Simulation summary

Q: What does r2SCAN+rVV10 give for the reaction O-SbCl2* + Te(SiMe3)2 → O-SbCl(Te(SiMe3))* + SiMe3Cl (ligand swap with a co-reactant; following O-H* + SbCl3 → O-SbCl2* + HCl; the grafted Sb is bonded to one O of the surface) on low-cristobalite SiO2(101) with 4.9 single silanol groups per square nanometre (1.63 nm² simulation cell) (remark: not checked against measurements)?
A: The activation barrier (from the adsorbed state) is 0.92 eV, the transition-state energy (relative to the separated reactants) is -0.09 eV, the reverse barrier (from the adsorbed products) is 1.08 eV and the overall barrier (largest rise from any state to a later one, desorption included) is 0.92 eV.

Q: What does HSE06-D3(BJ)//r2SCAN+rVV10 give for the reaction CH3* → CH2* + H* (decomposition of an adsorbed fragment; the group's H moves to a surface Ge atom that is bonded to its site, and its C atom bonds to a surface Ge atom that is bonded to its site) at neighbouring atoms of two dimers in one row (Ge-CH3 and Ge-H) on otherwise clean germanium (001)-(2×1) surface (2.56 nm² simulation cell) (remark: r2SCAN+rVV10 missed its lab check on barriers)?
A: The activation barrier is 1.99 eV and the reverse barrier is 1.40 eV.